compound & symmetry & theory & adsorption energy of whole H2 in RPBE [eV] \\
\hline
(10-10) Zr5CuSb3 surface & P63/mcm & RPBE & -0.14 \\
(11-21) TmMgIn surface & P-62m & RPBE & -0.07 \\